Q: What does r²SCAN+U give for FO2V (Cmcm)?
A: The formation energy from the elements is -2.40 eV/atom.

Task: estimate the HSEsol result for AgCoNiO4 (P2_1).
Answer: formation energy from the elements -0.90 eV/atom

Q: What does r2SCAN meta-GGA give for Fr2O9Si4 (C2/m)?
A: The formation energy from the elements is -2.83 eV/atom.

Task: estimate the r2SCAN meta-GGA result for β-PdZn (P4/mmm).
Answer: formation energy from the elements -0.59 eV/atom

Q: What does r²SCAN+U give for HfO4V (Pca2_1)?
A: The formation energy from the elements is -3.16 eV/atom.

Q: What does r²SCAN+U give for Ag2MnO3 (P41212)?
A: The formation energy from the elements is -0.90 eV/atom.

Task: estimate the r2SCAN meta-GGA result for Mg5ZrTa2N8 (Cm).
Answer: formation energy from the elements -1.32 eV/atom

Task: estimate the r2SCAN meta-GGA result for Be3N (P-3m1).
Answer: formation energy from the elements -0.28 eV/atom

Task: estimate the HSE06 hybrid DFT result for Li2N4SnZn3 (I-42m).
Answer: formation energy from the elements -0.11 eV/atom

Q: What does r²SCAN+rVV10 give for Ga2MgS4 (Fd-3m)?
A: The formation energy from the elements is -0.97 eV/atom.

Task: estimate the r2SCAN meta-GGA result for C6Li (R-3m).
Answer: formation energy from the elements -0.02 eV/atom

Q: What does rev-vdW-DF2 give for BiC2O6Tl (P2_1)?
A: The formation energy from the elements is -1.37 eV/atom.

Q: What does r2SCAN meta-GGA give for CdP2 (Pna21)?
A: The formation energy from the elements is -0.20 eV/atom.

Task: estimate the r2SCAN meta-GGA result for KPbInMoO6 (R3).
Answer: formation energy from the elements -1.89 eV/atom

Q: What does r2SCAN meta-GGA give for BLuO3 (C2/c)?
A: The formation energy from the elements is -3.31 eV/atom.

Task: estimate the r2SCAN meta-GGA result for As5Pd4Pt16Se11 (P1).
Answer: formation energy from the elements -0.36 eV/atom

Q: What does r2SCAN meta-GGA give for BaO48Pb14SnTi16 (Pmm2)?
A: The formation energy from the elements is -2.59 eV/atom.

Q: What does r²SCAN+rVV10 give for BF7S (I23)?
A: The formation energy from the elements is -2.35 eV/atom.
When BF7S (phase not stated) is measured, the formation enthalpy is -2.332 eV/atom (298 K).

Task: estimate the r2SCAN meta-GGA result for WMoAl2B2 (Amm2).
Answer: formation energy from the elements -0.41 eV/atom

Q: What does r2SCAN meta-GGA give for CoReTb (P3m1)?
A: The formation energy from the elements is -0.12 eV/atom.

Q: What does r2SCAN meta-GGA give for Al2Ga3La2O12Y (I4_1/acd)?
A: The formation energy from the elements is -3.06 eV/atom.

Task: estimate the r2SCAN meta-GGA result for Fe3GeTe2 (P6_3/mmc).
Answer: formation energy from the elements -0.07 eV/atom

Task: estimate the r2SCAN meta-GGA result for Ca2O6ScTa (P-1).
Answer: formation energy from the elements -3.46 eV/atom

Task: estimate the r²SCAN+rVV10 result for Ag2NaS3SeTa (Pmn2_1).
Answer: formation energy from the elements -0.75 eV/atom

Q: What does r2SCAN meta-GGA give for NaY2S3 (P63/mmc)?
A: The formation energy from the elements is -2.16 eV/atom.

Task: estimate the rev-vdW-DF2 result for PtSe (R-3m).
Answer: formation energy from the elements -0.27 eV/atom

Task: estimate the r2SCAN meta-GGA result for Nb2Se (P4/nmm).
Answer: formation energy from the elements -0.62 eV/atom

Q: What does HSE06 hybrid DFT give for Ga2GeP4Zn (I-42m)?
A: The formation energy from the elements is -0.40 eV/atom.

Task: estimate the r2SCAN meta-GGA result for I2Mg (P4_2/mnm).
Answer: formation energy from the elements -1.16 eV/atom
Experimentally, I2Mg (P-3m1) has a formation enthalpy of -1.25 eV/atom (298 K).

Q: What does r²SCAN+rVV10 give for F3InOZn (Amm2)?
A: The formation energy from the elements is -2.43 eV/atom.

Task: estimate the HSE06+D3 result for In2GaGeS3 (P-3m1).
Answer: formation energy from the elements -0.55 eV/atom

Q: What does r2SCAN meta-GGA give for Al2MgN11Zr7 (Cm)?
A: The formation energy from the elements is -1.73 eV/atom.